DFT results

compound & space group & functional & result \\
\hline
Mg$_5$CrSe$_6$ & C2/m, #12 & r2SCAN & V$_{zz}$ at the Cr nucleus 8.82 ×10²¹ V/m²; EFG asymmetry parameter η at the Cr site 0.00; Cr NQCC (absolute value) 32.0 MHz; Cr NQR frequency ν$_{NQR}$ (highest line) 16.0 MHz \\
SrCa2MgAg4 & R-3m & r2SCAN & V$_{zz}$ at the Sr nucleus -1.16 ×10²¹ V/m²; EFG asymmetry parameter η at the Sr site 0.00; Sr NQCC (absolute value) 8.55 MHz; Sr NQR frequency ν$_{NQR}$ (highest line) 1.42 MHz; V$_{zz}$ at the Ca nucleus 2.15 ×10²¹ V/m²; EFG asymmetry parameter η at the Ca site 0.00 \\